Simulation summary

1. Ni6ZnSb(10-10) surface in P-6m2, hexagonal: RPBE (remark: on the NiZn side of (10−10), C next to Ni, O to Ni and Zn) RPBE activation energy for CO dissociation from the gas phase 0.90 eV, RPBE energy barrier for CO dissociation from the molecularly adsorbed state 2.53 eV, RPBE energy of the CO dissociation transition state relative to the gas-phase molecule and clean surface 0.90 eV, RPBE dissociative adsorption energy of CO (adjacent fragments) -0.95 eV
2. Hf2Zr3N4 in P-3m1, (0001) surface: RPBE (remark: on (0001), with the saddle 1.91 eV below the gas) RPBE activation energy for CO dissociation from the gas phase 0.00 eV
3. beta-Mn-type Mo3Co2N(1 1 0) surface: RPBE (remark: on the Co side of (110), with the saddle 1.32 eV below the gas) RPBE activation energy for CO dissociation from the gas phase 0.00 eV